Computed values

| Compound | Symmetry | System | Method | Remark | Result |
|---|---|---|---|---|---|
| Ba2 La1 O6 Rh1(110) | Fm-3m | 9.0 Å film | GGA-PBEsol | - | E_surf 1.1 J m⁻² |
| Br1 H4 P1 | P4/nmm | - | PBEsol+D3(BJ) | - | mh* (harmonic average over directions) 2.307 mₑ |
| As1 P3 Si2 Zn2 | C2 | Se at the As position (Se_As), 1 in 4 | GGA-PBEsol | - | energy of substitution 0.5 eV |
| Hg2ZnS2Se | Cm | P substituting for S (site 4 of 4), 1 in 12 | GGA-PBEsol | - | energy of substitution 1.6 eV |
| S2 Se1 Te1 Zn4 | P3m1 | neutral S vacancy (V_S) (site 1 of 2), 32-atom cell | r²SCAN | - | calculated highest occupied to lowest unoccupied eigenvalue gap 0.280 eV |
| Al1 Hf4 N2 Zn1 | P-6m2 | - | GGA-PBEsol | - | electronic DOS in a window of about ±0.2 eV centered on the Fermi energy 0.301 states/eV per atom; G_VRH 106.0 GPa; isotropic Young's modulus in the Voigt–Reuss–Hill (VRH) scheme 260.6 GPa; c11 305.7 GPa; c12 82.83 GPa; c13 102.6 GPa |
| In2GaAlAs4 | R3m | Sn substituting for Al, 1 in 4 | GGA-PBEsol | doubtful | energy of substitution 1.1 eV |
| Au2 Ca1 Ga2 Sr1(11-20) | P-3m1 | 4.6 Å film | rev-vdW-DF2 | doubtful: it includes the strain energy of another functional's geometry | E_surf 0.9 J m⁻² |
| Cd1 Pb3 S2 Se2 | R-3m | - | N12 | - | mh* (harmonic average over directions) 0.353 mₑ |
| Ba1 Fe1 O3 | Pm-3m | Co at the Fe position (Co_Fe), 12.5% Co | GGA-PBEsol | - | lattice constant a 3.889 angstrom; mean dopant-site bond length (CN = 6) 1.981 angstrom; ΔV/V (per-atom volumes) 0.314 % |
| UPt3 | P63/mmc | (0001) surface, 7.4 Å film | PBEsol+SOC | doubtful | E_surf 1.5 J m⁻² |
| AgTaN2 | I-42d | - | GGA-PBEsol | doubtful | aggregate shear-wave velocity VS 1.418 km/s; Debye temperature (elastic) 197.1 K |
| Rh3Si | I4/mcm | Al substituting for Si, 1 in 8 | GGA-PBEsol | - | electronic DOS in a window of about ±0.4 eV centered on the Fermi energy 0.873 states/eV per atom |
| F2 O2 U1 | R-3m | sheet, 2 layers | HISS+SOC | - | electron affinity (EA) 5.0 eV |
| beta-As2Te3 | R-3m | sheet, 2 layers | rVV10 | - | mh* (harmonic average over directions) 0.172 mₑ |
| As1 Au1 La1 | P3m1 | neutral As on the Au site (As_Au), 27-atom cell | r²SCAN | doubtful: a reported test of magnetic order or of stability may not show what is said of it | maximum change in position of a host atom 0.877 angstrom |